{"formula": "gas-phase dissociative electron attachment e⁻ + Mo(EtCp)(CO)(NO) → Mo(CO)(NO)⁻ + EtCp", "xc": "r2SCAN-D4//ωB97X-D3(BJ)", "remark": "not checked against measurements", "thermochemical threshold energy at 0 K [eV]": 3.05}
{"formula": "antiperovskite La3InC", "case": "r2SCAN-optimized geometry", "xc": "HSE06 + Boltzmann transport with a constant mean free path", "remark": "the same calculation in r2SCAN missed its lab check", "apparent carrier density from the size of the mean Hall coefficient at 295 K [×10²² cm⁻³]": 1.08, "Hall mobility at 295 K per nm of mean free path [cm²/(V s)]": 1.09}
{"formula": "strontium-doped HfO2 in the polar Pca2_1 phase, Sr on 3.12% of cation sites with compensating V_O on 1.56% of O sites", "case": "ε = -3% (biaxial), (111) film, Hf31SrO63 SQS supercell, uniform P reversal, spacer and polar layers trading places", "xc": "r2SCAN+rVV10", "volume per cation site (at the transition state) [Å³]": 33.05, "calculated band gap (at the transition state) [eV]": 4.30}
{"formula": "a-InGaZnO4 (6.9 OH/nm²)", "case": "reaction HfCl4 → HfCl4* (between the inhibitors) at a full inhibitor layer of (dimethylamino)trimethylsilane (bound by SiMe3(NMe2) + H* → SiC3H9* + C2H7N; 3.4 per nm²), less one molecule per cell,, A = 1.16 nm² per cell", "xc": "rev-vdW-DF2//r2SCAN+rVV10", "remark": "not checked against measurements; one patch of a glass that a learned potential made; the slab has a lower form; the top may be a constrained point on the way into the layer", "transition-state energy (relative to the separated reactants) [eV]": -0.05, "activation barrier (from the adsorbed state) [eV]": 0.39}
{"formula": "cyclo[CH2CHCHCHCHCH]* → C6H6* + H* on Ru(0001)", "xc": "optB88-vdW//rev-vdW-DF2", "remark": "the same calculation in rev-vdW-DF2 missed its lab check", "activation barrier from the adsorbed reactant [eV]": 0.53}
{"formula": "dissociation of adsorbed SiH2Cl2 into adsorbed SiHCl2 and H on the Si-terminated (111) surface of C54-phase TiSi2 with 8.8 preadsorbed Si atoms per nm²", "case": "in-plane cell area 1.36 nm²", "xc": "rev-vdW-DF2", "remark": "this method missed its lab check on clean surfaces' barriers", "activation barrier from the adsorbed reactant [eV]": 0.89, "reverse activation barrier from the separately adsorbed products [eV]": 1.44, "energy of the transition state relative to the gas-phase reactant [eV]": 0.52}
{"formula": "isolated neutral N–Br atom pair", "case": "lowest electronic state obtained, classical binary collision, repulsive part of the potential only, energy in the centre-of-mass frame", "xc": "scalar-relativistic PBE0", "remark": "not checked against measurements", "momentum-transfer cross section (at 100 eV) [Å²]": 2.52, "momentum-transfer cross section (at 300 eV) [Å²]": 1.47, "momentum-transfer cross section (at 1000 eV) [Å²]": 0.669, "momentum-transfer cross section (at 3000 eV) [Å²]": 0.292}
{"formula": "InN", "sg": "#186", "case": "substitutional Sn on the N site at the (10-10) IDB*, charge state -1", "xc": "PBEsol on r2SCAN geometries", "remark": "not checked against measurements", "segregation energy (on the site nearest the fault plane, negative if bound) [eV]": 0.092, "segregation energy (on the lowest site near the fault, negative if bound) [eV]": 0.016}
{"formula": "gaseous GeMe3(OCH2CF3)", "case": "name: trimethyl(2,2,2-trifluoroethoxy)germane", "xc": "binary-encounter-Bethe (BEB) theory on Hartree-Fock orbitals with an ωB97M-V threshold", "remark": "not checked against measurements", "total electron-impact ionization cross section at 70 eV [Å²]": 18.6, "total electron-impact ionization cross section at 100 eV [Å²]": 18.8, "total electron-impact ionization cross section at 200 eV [Å²]": 15.8, "total electron-impact ionization cross section at 500 eV [Å²]": 9.70, "total electron-impact ionization cross section at 1000 eV [Å²]": 6.00}
{"formula": "O-site vacancy in 1:1 In:Zn amorphous oxide (cation atomic ratio)", "case": "averaged over sites", "xc": "r2SCAN + transition-state theory", "remark": "a learned potential made the glass; not checked against measurements", "log10 of the lowest-barrier hop's rate per second (charge +2, the vacancy moves, at 100 °C)": 5.2, "log10 of the lowest-barrier hop's rate per second (charge +2, the vacancy moves, at 250 °C)": 7.4, "log10 of the lowest-barrier hop's rate per second (charge +2, the vacancy moves, at 400 °C)": 8.7}
{"formula": "cubic BAs", "sg": "F-43m", "case": "interstitial F, charge -1", "xc": "r2SCAN", "on-site force constant of F (in any direction) [eV/Å²]": 8.9}
{"formula": "ZrO2:Si (Pca2₁, Si on 3.12% of cation sites)", "case": "zero pressure, single Zr31SiO64 SQS realization, lowest switching path found with all atoms free to move independently, 32 f.u.", "xc": "LDA", "remark": "not checked against measurements; the path passes a structure below both polar states", "switching barrier [meV per formula unit]": 6.5}
{"formula": "parallel bilayer of HfS2 in AbC CaB stacking", "case": "bottom-up stacking notation, uppercase anions", "xc": "optB86b-vdW", "remark": "not checked against measurements; sensitive to the choice of valence shells", "energy relative to AbC AbC stacking [meV per unit cell]": 74.28, "interlayer spacing between the facing atomic planes [Å]": 3.495}
{"formula": "one Nb atom on a free-standing 1H-TaS2 sheet with an isolated Ta vacancy", "xc": "RPBE on rev-vdW-DF2 geometries", "remark": "the same calculation in r2SCAN+rVV10 missed its lab check", "binding energy (at its deepest site, against the free atom, positive if bound) [eV]": 11.77, "energy relative to an adatom on the pristine sheet (at its deepest site) [eV]": -5.96}
{"formula": "ordered Hf0.5Zr0.5O2", "sg": "#65", "case": "Fe replacing Hf", "xc": "r2SCAN with HSE06 band edges", "remark": "a further charge may be stable; a charge may not be stable; the carriers may be the host's own; this method missed its lab check", "lowest stable charge [e]": -3}
{"formula": "gaseous TaH2Cl2", "case": "name: dichlorodihydridotantalum", "xc": "CCSD(T)//ωB97X-D3(BJ)", "remark": "not checked against measurements", "vertical ionization energy [eV]": 7.92, "adiabatic ionization energy [eV]": 7.73, "vertical electron affinity [eV]": 1.03, "adiabatic electron affinity [eV]": 1.36, "anion vertical detachment energy [eV]": 1.75}